Task: estimate the PBEsol on r2SCAN geometries result for the recoil ejection of Si(CH3)3 from the surface of amorphous SiO₂ with 2.1 OSiMe3 and 2.1 OH groups per nm² (Si(CH₃)₃ with 1 Si-O bond to the surface given a translational kick straight out along the normal, its Si starting 2.09 Å under the highest atom, in a 1.45 nm² cell at 0 K) (remark: not checked against measurements; a learned potential made the glass).
Answer: single-point removal energy of neutral Si(CH₃)₃ with no geometry optimization 6.15 eV